{"compound": "2×1-reconstructed Si(100) slab with both atoms of every dimer singly H-terminated", "system": "C atom (in C5H13AlO; bonded to 3 H and C; one of 2 alike) of reacted AlMe2(OiPr) (inserted into a surface Si-Si bond), coverage 0.85 per nm²", "method": "HSE06 ΔSCF on r2SCAN+rVV10 geometries", "remark": "not checked against measurements; other products may be lower", "shift in carbon 1s binding energy from that of carbon bonded to 3 H and one C in gaseous dimethylaluminium isopropoxide [eV]": -0.39}
{"compound": "a-In–Ga–Zn–O with cation ratio In:Ga:Zn = 1:1:2", "system": "O atom (neighbours Zn at 1.90 Å (which has 2 O), Ga at 1.97 Å (5 O), Zn at 2.07 Å (3 O), Zn at 2.16 Å (5 O); 2.45 Å from the defect) at an O vacancy holding one H (charge 0; as H on metal; the missing O was bonded to 1 Ga and 3 Zn; nearest metals Zn at 1.8 Å, Ga at 1.8 Å, Zn at 2.9 Å, Zn at 3.4 Å and Zn at 3.4 Å)", "method": "HSE06 on r2SCAN geometries", "remark": "a learned potential made the glass; this form is never the stable one in HSE06", "integrated s spin density within the atom's PAW sphere [electrons]": 0.004, "np↑ − np↓ within the atomic PAW sphere [electrons]": 0.043}
{"compound": "[CeF(OH)(H2O)6]2+ in water", "system": "square antiprismatic, singlet", "method": "B3LYP-D4/C-PCM with no outer waters", "O–H bond length for the most positively charged H [angstrom]": 0.971, "zero-point energy [kJ mol⁻¹]": 410.3, "coordination number of Ce": 8}
{"compound": "corundum-type Ga2O3", "system": "zinc dopant on a gallium site, charge -1, no free-carrier scattering, 1e20 defects/cm³, averaged over directions", "method": "r2SCAN + T-matrix and Boltzmann transport", "remark": "this method missed its lab check on dopants that give free carriers", "lattice thermal conductivity at 300 K with defect scattering from the mass difference only [W/(m K)]": 16.3}
{"compound": "InGaZnO4 (amorphous)", "system": "In atom (bonded to 5 O and 1 H; to 6 O without the defect; 2.18 Å from the defect) at an O vacancy holding two H (charge +2; as one H on metal and a hydroxyl; the missing O was bonded to 3 In and 1 Zn; nearest metals In at 2.0 Å, In at 2.3 Å, In at 2.4 Å, Zn at 2.4 Å and Zn at 3.0 Å)", "method": "DFT-r2SCAN", "remark": "not checked against measurements; a learned potential made the glass; without the cell's charged background, about 0.2 eV higher per unit of positive charge; with the core hole its sign may differ", "initial-state In 1s core-level shift (CLS) from the mean In binding energy in the defect-free film [eV]": 0.18, "initial-state ΔBE(In 1s) vs. the same atom without the defect [eV]": 0.50}
{"compound": "AlF3 adsorbate on Mo(321)", "method": "detailed balance with unit sticking on rev-vdW-DF2", "remark": "this method missed its lab check on binding energies", "log10(k_des/s⁻¹) at 200 °C": -11.1, "log10(k_des/s⁻¹) at 300 °C": -6.3, "log10(k_des/s⁻¹) at 400 °C": -3.0}
{"compound": "fcc Cu(111) / D022 Al3Nb(112) junction", "system": "listed from the bottom up, matched at 15:3 surface cells, strained by up to 2.1%, each crystal's close-packed rows turned from the last one's by 11°", "method": "PBEsol + Landauer transport", "remark": "the same calculation in r2SCAN missed its lab check on sharp joins of pure metals; an idealized interface; sensitive to the cell, as the crystal has few channels", "resistance–area product (RA) [fΩ m²]": 6.46, "average reflection probability R for electrons incident from the lower Cu side [%]": 92.2, "⟨R⟩ from the top Al3Nb side [%]": 20.1, "Landauer conductance divided by cross-sectional area [×10¹⁵ S/m²]": 0.08687}
{"compound": "ferroelectric LiTaO3", "space_group": "R3c", "system": "F on O's site", "method": "DD-RSH-CAM", "remark": "this method missed its lab check", "donor level (0/+) above Ev [eV]": 5.94, "donor level (0/+) below Ec [eV]": 0.69}
{"compound": "cubic ZnS", "system": "phosphorus in an interstitial position, in the lowest form on its migration path", "method": "DFT-PBEsol", "remark": "a rival form or path lies close; not checked against measurements", "relaxation volume at charge -1, Fermi level at the top of the valence band [Å3]": 20.3, "Ω_rel for q = -1 with EF at the conduction-band minimum [Å3]": 11.6}
{"compound": "isolated neutral Br–Br atom pair", "system": "lowest electronic state found, relative to the separate atoms", "method": "scalar-relativistic Hartree-Fock", "remark": "not checked against measurements", "V(r = 1.3 Å) [eV]": 46.25, "V(r = 1.4 Å) [eV]": 29.90, "V(r = 1.5 Å) [eV]": 18.88, "V(r = 1.6 Å) [eV]": 11.53, "V(r = 1.8 Å) [eV]": 3.524, "V(r = 2 Å) [eV]": 0.341}
{"compound": "the gas-phase ion-pair formation e⁻ + CH3CF2 → CF2⁻ + CH3⁺ + e⁻", "system": "parent molecule: 1,1-difluoroethyl radical", "method": "r2SCAN-D4//ωB97X-D3(BJ)", "remark": "not checked against measurements", "minimum energy thermochemically required for the reaction at 0 K [eV]": 12.43}
{"compound": "unsupported 6-cation-layer (010) slab cleaved from ferroelectric o-HfO2 (Pca21)", "system": "polar axis c, with 3 H2O taken up on each face per 26 Å² cell", "method": "r2SCAN+rVV10", "remark": "the same calculation in HSE06 missed its lab check; some molecules are loosely bound and turn easily; sensitive to the arrangement of H; the k-mesh can miss a band edge", "IP (bulk VBM, higher-vacuum-level side) [eV]": 6.46, "E_vac − E_VBM(bulk) on the side with the lower vacuum level [eV]": 6.42}
{"compound": "W at the coincidence interface of Cu(111) with bcc Ta(110)", "system": "one solute atom per 0.78 nm², matched at 14:10 surface cells, rotated by 10.2°, Ta strained by 3.1% and -2.7%", "method": "DFT-r2SCAN", "remark": "this method missed its lab check; an idealized interface, with no sites tried inside the Ta; the conductor would break within itself first", "Rice-Wang change in work of separation per solute atom, solute on the Ta fracture surface (negative if embrittling) [eV]": 0.92, "change in work of separation per unit area (solute on the Ta fracture surface) [J/m²]": 0.19}
{"compound": "clean (0001) facet of Ru", "system": "RuO4 adsorbed on a full inhibitor layer of (dimethylamino)trimethylsilane (bound by SiMe3(NMe2) → SiC5H14N* + ½ H2; 1.9 per nm²), less one molecule per cell,, 1.57 nm² cell", "method": "r2SCAN+rVV10", "shortest adsorbate–surface O–Ru distance (O of the adsorbate, Ru of the surface) [angstrom]": 1.94, "precursor Ru height above the top non-hydrogen atom of the undisturbed layer [angstrom]": -1.8, "Bader charge of the adsorbate [e]": -1.47}
{"compound": "Ni(C2H5)Cl adsorbate on Ni(111)", "method": "rev-vdW-DF2", "Ni–Cl bond distance in the adsorbate [angstrom]": 2.18}
{"compound": "aqueous Si-O scission with NH2O⁻ as the etching species (SiF3-OSiH3 cluster for SiO2)", "system": "3 further explicit waters, etchant at 1 mol/L, associative path", "method": "PBE0-D3(BJ)/SMD//B3LYP-D4", "remark": "this method missed its lab check", "effective activation Gibbs energy at 25 °C (maximum rise above the lowest preceding minimum, reactants included) [kJ mol⁻¹]": 55.3, "log10 k (Eyring, per bond, k in s⁻¹, 25 °C, 1 M etchant)": 3.1}
{"compound": "cyclo[CH(SiI3)CHCHCHCH]* ⟶ (Cp)* + SiI3* on NiSi(111) with mixed Ni/Si termination", "method": "optB88-vdW//rev-vdW-DF2", "remark": "not checked against measurements", "ΔE of reaction with adsorbates at infinite separation [eV]": -1.06}
{"compound": "β-Si3N4(0001) with 6.0 OH and 6.0 NH per nm²", "system": "reaction O-H* + Hf(MeCp)2Me2 → O-Hf(MeCp)Me2* + MeCpH (Hf(MeCp)2Me2 = dimethylbis(methylcyclopentadienyl)hafnium), 1.50 nm² cell, gas at 10 Pa", "method": "transition-state theory on HSE06-D3(BJ)//r2SCAN+rVV10", "remark": "r2SCAN+rVV10 missed its lab check on sticking probabilities; a lower path may exist; the slab has a lower form; with estimated vibrations", "log10 of the forward rate constant from the adsorbed state (s⁻¹) at 250 °C": -4.3}
{"compound": "Pt(111)-supported Cu2 cluster", "system": "lowest form found, unreacted with the surface", "method": "RPBE", "remark": "the same calculation in r2SCAN+rVV10 missed its lab check", "energy gain per atom on clustering of isolated adatoms (positive if clustering is favorable) [eV]": 0.02, "single-atom removal energy, referenced to an isolated adatom on the surface [eV]": 0.05, "formation energy per metal atom (reference: bulk metal) [eV]": 0.23, "average binding energy per atom of the supported cluster, free-atom reference (positive = bound) [eV]": 2.81}
{"compound": "polar orthorhombic Hf0.5Zr0.5O2(111) thin film (space group Pca2_1) with platinum (111) top and bottom electrodes shorted together", "system": "6 cation planes thick, ordered alloy, fcc Pt strained to fit the film, abrupt single-domain model, polarization counted from cubic fluorite, polarized from bottom to top, with one O vacancy in the outermost layer at the bottom interface, one per 45 Å², neutral cell, planes counted from the interface that the polarization points away from", "method": "r2SCAN+rVV10", "remark": "not checked against measurements; an electrode reconstructed", "out-of-plane polar shift between the cation and anion sublattices at cation layer 1 [angstrom]": 0.09, "out-of-plane polar shift between the cation and anion sublattices at cation layer 2 [angstrom]": 0.17, "out-of-plane polar shift between the cation and anion sublattices at cation layer 3 [angstrom]": 0.18, "out-of-plane polar shift between the cation and anion sublattices at cation layer 4 [angstrom]": 0.18, "out-of-plane polar shift between the cation and anion sublattices at cation layer 5 [angstrom]": 0.18, "out-of-plane polar shift between the cation and anion sublattices at cation layer 6 [angstrom]": 0.24}
{"compound": "oxygen-deficient Nd-doped rutile TiO2 (2 Ti-site Nd and 1 O vacancy in 8 f.u.)", "system": "lowest arrangement found, stress-free, space group P1", "method": "DFT-PBEsol", "remark": "not checked against measurements; the rutile cell is partly reconstructed", "lowest Γ-point optical phonon frequency (23-atom cell, no LO-TO splitting) [1/cm]": 94, "highest Γ-point optical phonon frequency (23-atom cell, without LO-TO splitting) [1/cm]": 837}
{"compound": "amorphous Al2O3 surface bearing 7.2 OH groups per nm²", "system": "reaction O-[C3H9Si]* + GaMe3 → O-GaMe2* + [C3H9Si]Me (GaMe3 = trimethylgallium) at a full inhibitor layer of (dimethylamino)trimethylsilane (bound by SiMe3(NMe2) + H* → SiC3H9* + C2H7N; 2.7 per nm²), 1.11 nm² cell, gas at 10 Pa", "method": "transition-state theory on HSE06-D3(BJ)//r2SCAN+rVV10", "remark": "not checked against measurements; one patch of a glass that a learned potential made; the slab has a lower form; with estimated vibrations", "log10 of the forward rate constant from the adsorbed state (s⁻¹) at 250 °C": -8.2}
{"compound": "isolated neutral Xe–Lu atom pair", "system": "lowest electronic state found, relative to the separate atoms", "method": "scalar-relativistic r2SCAN", "remark": "not checked against measurements", "V(r = 2.6 Å) [eV]": 1.199, "V(r = 2.8 Å) [eV]": 0.631, "V(r = 3 Å) [eV]": 0.335, "V(r = 3.25 Å) [eV]": 0.150, "V(r = 3.5 Å) [eV]": 0.061, "V(r = 3.75 Å) [eV]": 0.017}
{"compound": "reaction Ti(CH3CH(CH3)O)3(NH)* → Ti(CH3CH(CH3)O)3* + NH* on N/Ti-terminated TiN(100)", "method": "rev-vdW-DF2", "remark": "this method missed its lab check", "intrinsic activation energy of the surface step, from the adsorbed reactant [eV]": 2.24}
{"compound": "amorphous indium-gallium oxide (3:1 In:Ga)", "system": "In atom (bonded to 5 O and 1 H; to 6 O without the defect; 2.44 Å from the defect) at an O vacancy holding one H (charge +1; as H on metal; the missing O was bonded to 4 In; nearest metals In at 2.0 Å, In at 2.4 Å, In at 2.5 Å, In at 2.6 Å and In at 3.2 Å)", "method": "DFT-r2SCAN", "remark": "such values missed their lab check, which had only other elements; a learned potential made the glass", "C_Q (e²qQ/h) of ¹¹⁵In [MHz]": 118, "quadrupolar asymmetry parameter ηQ": 0.80}
{"compound": "reaction HI* → H* + I* on Al-terminated θ-CuAl2(001) precovered with 10.9 F per nm²", "system": "1.46 nm² cell", "method": "optB88-vdW//rev-vdW-DF2", "remark": "the same calculation in rev-vdW-DF2 missed its lab check on clean surfaces' barriers; the surface itself rearranges; the layer has a lower arrangement that the search missed; counts from the reactant's rearranged layer; the top may be too high, as its layer is in a higher form than the reactant's; the search may have missed a lower arrangement of the layer; may include a further rebuilding of the surface; only an estimate, as no saddle converged; the top lies below the separated reactants or products", "reverse activation barrier from the separately adsorbed products [eV]": 2.10}
{"compound": "SiO2(101) surface in the α-cristobalite phase with a silanol number of 4.9 OH/nm² (single silanols)", "system": "etch step (*O)3SiCl + HF(g) + H2O(g) → (*O)3SiF + HCl(g) + H2O(g) (HF replacing Cl, with H2O as the proton's relay), 1.63 nm² cell", "method": "rev-vdW-DF2//r2SCAN+rVV10", "remark": "r2SCAN+rVV10 missed its lab check on barriers", "Ea (from the adsorbed state) [eV]": 1.08, "TS energy relative to isolated reactants [eV]": -0.16, "maximum energy increase from any state to any later state along the reaction path, counting desorption [eV]": 1.08}
{"compound": "CH3CH2C adsorbed on the (110) facet of Al3Ta with Al as the terminating layer", "method": "rev-vdW-DF2", "shortest adsorbate-to-substrate C–Al bond distance [angstrom]": 1.97, "shortest adsorbate-to-substrate C–Ta bond distance [angstrom]": 2.23, "length of the longest C-C bond within the adsorbed species [angstrom]": 1.53, "longest intra-adsorbate C-H bond length [angstrom]": 1.11}
{"compound": "gas-phase negative ion formation via e⁻ + TeHI → TeH + I⁻", "method": "CCSD(T)//ωB97X-D3(BJ)", "remark": "not checked against measurements", "minimum energy thermochemically required for the reaction at 0 K [eV]": -1.43}
{"compound": "single Ga adatom on suspended graphene containing a H-passivated divacancy, one H on each of its 4 edge atoms", "system": "where it lands, in a periodic sheet of 74 atoms", "method": "r2SCAN+rVV10", "work function on the adatom side of the sheet [eV]": 3.96}
{"compound": "rock salt AlN with Mg on 33.3% of the cation sites and V on 16.7% of the cation sites", "system": "stress-free, one quasi-random Al24Mg16V8N48 cell", "method": "r2SCAN+rVV10", "remark": "not checked against measurements", "cell parameter a [angstrom]": 4.150}
{"compound": "Ru2B3", "space_group": "P63/mmc", "method": "RPBE", "remark": "not checked against measurements", "(ħω_p,a)² [eV²]": 24.3, "c-axis Drude plasma energy squared [eV²]": 16.6}